Q: What does HSEsol give for a neutral silver vacancy defect (4-fold site) in Ba₂MgAg₃Zn₄ in P4̄m2 (30-atom cell)?
A: The density of states N(E) averaged over approximately EF ± 0.4 eV is 0.505 states/eV per atom.

Task: estimate the optB88-vdW result for hafnium on the zirconium site (4-fold site) in Zr₃Ge₂ in P4/mbm (1 in 18).
Answer: density of states N(E) averaged over approximately EF ± 0.4 eV 0.726 states/eV per atom